{"compound": "ZnTaVO6 (zinc tantalum vanadium oxide)", "space_group": "P1", "method": "MACE-MPA-0 (machine-learned potential)", "remark": "doubtful: the cell and its end members may not have kept one structure", "mixing enthalpy with respect to C2 ZnV2O6 and C2 ZnTa2O6 [meV atom⁻¹]": 36.67}